Calculated properties

We ran DFT-r2SCAN on RbBiCr2O8 (Pnna, no. 52) and found that its theoretical energy band gap is 2.5 eV.
When MgMnMo2N4 (P2/c, no. 13) is calculated with DFT-HSE06, the theoretical energy band gap is 1.4 eV.
We ran DFT-r2SCAN on Ta2NiRu5B2 (P4/mbm, no. 127) and found that its theoretical energy band gap is 0.0 eV.
We ran r²SCAN+U on Fr2NiF5 (P4/mmm, no. 123) and found that its theoretical energy band gap is 1.9 eV.
We ran DFT-r2SCAN on NaCuCdSe2 (P2/c, no. 13) and found that its theoretical energy band gap is 1.9 eV.
We ran DFT-r2SCAN on SrLa4Ag5 (P4/mmm) and found that its theoretical energy band gap is 0.0 eV.
We ran DFT-HSE06 on CrTa2O6 (C2/m, no. 12) and found that its theoretical energy band gap is 2.9 eV.
We ran DFT-HSE06 on PbFeBrCl4 (P-1, no. 2) and found that its theoretical energy band gap is 2.7 eV.
We ran DFT-HSE06 on Cs2Hg3Se4 (Ibam, no. 72) and found that its theoretical energy band gap is 2.3 eV. As measured, it has a band gap of 2.1 eV.
We ran DFT-HSE06 on CaHf2ZrN4 (Imma, no. 74) and found that its theoretical energy band gap is 0.0 eV.
We ran DFT-r2SCAN on Ca2AgGe2 (C2/m, no. 12) and found that its theoretical energy band gap is 0.0 eV.
When Ta3As (C2/c) is calculated with DFT-r2SCAN, the theoretical energy band gap is 0.0 eV.
When LaRhH4 (Immm, no. 71) is calculated with DFT-HSE06, the theoretical energy band gap is 1.1 eV.
We ran DFT-HSE06 on CsPtO2 (Cmcm, no. 63) and found that its theoretical energy band gap is 1.6 eV.
We ran DFT-HSE06 on K3CmF8 (I4/mmm, no. 139) and found that its theoretical energy band gap is 1.1 eV.
We ran DFT-HSE06 on Ba2YbCu4O8 (Cmmm) and found that its theoretical energy band gap is 0.1 eV.